Computed values

KTeOF5 (P1)
functional: r2SCAN+rVV10
magnetization M: 0.00 μB per atom